Simulation summary

## Al [No. 225], (111) cleavage through a layer of substitutional Ni on Al sites, 3.63 Ni atoms/nm² (1 per 4 primitive surface cells), charge-neutral supercell, cleaved between atomic layers 2.30 Å apart
RPBE on rescaled r2SCAN geometries results
remark: the same calculation in r2SCAN missed its lab check
E_seg per Ni atom (bulk → relaxed cleavage surface, negative values weaken cohesion): 0.14 eV
relative change in relaxed W_sep vs. the pure crystal: 5.0 %